Simulation summary

ordered InP0.5As0.5 (1 0 0) in Pmn2_1, 8.6 Å film; PBEsol (remark: doubtful: it includes the strain energy of another functional's geometry); surface energy per unit area: 0.58 J/m2
B2 RuAl in Pm-3m, (110) surface, 8.4 Å film; PBEsol; surface energy per unit area: 2.53 J/m2
PbGe (1 1 0) in F-43m, 9.1 Å film; AM05 (remark: doubtful: it includes the strain energy of another functional's geometry); surface energy per unit area: 0.54 J/m2
ordered In0.5Ga0.5N (0 1 0) in Pmc2_1, 11.7 Å film; PBE (remark: doubtful: it includes the strain energy of another functional's geometry); surface energy per unit area: 1.47 J/m2
RhCo (10-11) in R-3m, 6.7 Å film; PET-OMat-S (machine-learned potential); surface energy per unit area: 2.13 J/m2
ordered TaMoAs0.5P1.5 (0 1 0) in Cm, 6.6 Å film; PBEsol; surface energy per unit area: 2.62 J/m2
ZrNbN2 (11-20) in P-6m2, 7.7 Å film; r2SCAN; surface energy per unit area: 2.51 J/m2
AlN (aluminum nitride), (10-10) slab, 10.8 Å film; PBEsol; surface energy per unit area: 2.33 J/m2
ordered SrZr0.5Ti0.5O3 (1 0 0) in I4/m, 8.4 Å film; PBEsol; surface energy per unit area: 1.14 J/m2
α-quartz SiO2 in P3221, (0001) surface, 5.5 Å film; r2SCAN (remark: doubtful: it includes the strain energy of another functional's geometry); surface energy per unit area: 2.56 J/m2 [measured: SiO2 (quartz, P3121): mean surface energy = 0.78 J/m² (powder)]
HfTaN2 in P-6m2, (11-20) surface, 6.0 Å film; PET-MAD-S 1.6 (machine-learned potential); surface energy per unit area: 2.76 J/m2
La3Sc (1 0 0) in Imm2, 7.2 Å film; optB88-vdW (remark: doubtful: it includes the strain energy of another functional's geometry); surface energy per unit area: 0.88 J/m2
Ta2WCN2 (0 1 0) in Amm2, 8.8 Å film; r2SCAN; surface energy per unit area: 3.58 J/m2
Sc2AlN3 (0 1 0) in Immm, 4.5 Å film; MACE-MPA-0 (machine-learned potential); surface energy per unit area: 0.90 J/m2
ordered Ga0.5Al0.5P (11-20) in R3m, 5.8 Å film; r2SCAN (remark: doubtful: it includes the strain energy of another functional's geometry); surface energy per unit area: 1.03 J/m2
ordered W0.5Mo0.5Ge0.5Si1.5 (1 1 0) in P4mm, 9.1 Å film; PET-OMat-S (machine-learned potential); surface energy per unit area: 1.82 J/m2
ordered Al0.4In0.2Ga0.4P0.6As0.4 (0 1 0) in Cm, 6.0 Å film; PBE; surface energy per unit area: 0.72 J/m2
Nb (niobium metal), (0 0 1) slab, 21.5 Å film; optB86b-vdW (remark: doubtful: it includes the strain energy of another functional's geometry); surface energy per unit area: 2.62 J/m2 [measured: Nb (Im-3m): mean surface energy = 2.21 J/m² (at melting point, in vacuum, zero creep)]
Mg5ZnO6 (1 0 0) in C2/m, 12.7 Å film; PET-OMAD-S (machine-learned potential); surface energy per unit area: 0.94 J/m2
InGaAlN3 (0 0 1) in P2_1, 4.9 Å film; PBE+D3 (remark: doubtful: it includes the strain energy of another functional's geometry); surface energy per unit area: 2.31 J/m2
SnSb (tin antimonide) in I-4m2, (1 0 0) slab, 6.1 Å film; optB88-vdW; surface energy per unit area: 0.39 J/m2
MoSi2-type Cr2Al (1 0 0), 4.4 Å film; LDA (remark: doubtful: it includes the strain energy of another functional's geometry); surface energy per unit area: 3.56 J/m2
HfO2 (hafnium dioxide) in P4_2/nmc, (1 0 0) slab, 8.9 Å film; SevenNet-l3i5+D3(BJ) (machine-learned potential); surface energy per unit area: 1.80 J/m2
Ti2ZrCN2 (1 1 0) in I4mm, 6.6 Å film; r2SCAN; surface energy per unit area: 1.51 J/m2
ordered Cs0.5Rb0.5CuO2 (0 1 0) in Amm2, 5.1 Å film; SevenNet-0 (machine-learned potential); surface energy per unit area: 0.16 J/m2
RhPd2 (0001) in P-3m1, 13.5 Å film; MACE-MPA-0 (machine-learned potential); surface energy per unit area: 1.32 J/m2
hexagonal La2O3 in P-3m1, (0001) surface, 12.1 Å film; PBEsol; surface energy per unit area: 0.77 J/m2
HfOS (hafnium oxysulfide) in P2_13, (0 0 1) slab, 11.3 Å film; CHGNet 0.3.0 (machine-learned potential); surface energy per unit area: 0.84 J/m2
CaF2-type platinum dialuminide (1 1 1), 3.4 Å film; PW91 (remark: doubtful: it includes the strain energy of another functional's geometry); surface energy per unit area: 1.10 J/m2
ordered Ga0.5Al0.5BN2 (0 1 0) in Cm, 7.1 Å film; PET-OMat-S+D3(BJ) (machine-learned potential); surface energy per unit area: 1.62 J/m2
ordered Ga0.5Al0.5N (11-20) in P3m1, 6.2 Å film; PET-MAD-S 1.6 (machine-learned potential); surface energy per unit area: 2.16 J/m2
antifluorite lithium sulphide (1 1 0), 8.1 Å film; PET-OMAD-S (machine-learned potential); surface energy per unit area: 0.57 J/m2